formula  system  functional  remark  pseudocubic short-axis length [angstrom]  intermediate pseudo-cubic cell parameter [angstrom]  long-axis lattice parameter of the pseudocubic cell [angstrom]
tetragonal polymorph of ZrO2 (P42/nmc) with cerium replacing 6.25% of the host cations  lattice-matched to the polar phase's (111) plane under 0% biaxial strain, own minimum-energy orientation, cation disorder from a single Zr30Ce2O64 SQS  PBEsol  not checked against measurements  5.090  5.095  5.207
HfO2 with the monoclinic P21/c structure, Sr acceptors on 6.25% of the cation sublattice, O-site vacancies (3.12%) providing charge compensation  σ = 0, single SQS configuration, Hf30Sr2O62  r²SCAN  not checked against measurements  5.151  5.188  5.339
Gd-substituted polar orthorhombic ZrO2 with Gd on 6.25% of cation sites and 1.56% of the O sites vacant to compensate it  lattice-matched to the polar phase's (111) plane under 0% biaxial strain, own minimum-energy orientation, cation disorder from a single Zr30Gd2O63 SQS  LDA  not checked against measurements  5.049  5.078  5.212
antipolar orthorhombic (Pbca) Hf0.5Zr0.5O2 doped with 6.25 cat.% Gd, charge-compensated by oxygen vacancies on 1.56% of the O sites  lattice-matched to the polar phase's (111) plane under -2% biaxial strain, own minimum-energy orientation, cation disorder from a single Hf15Zr15Gd2O63 SQS  LDA  not checked against measurements  4.953  5.010  5.170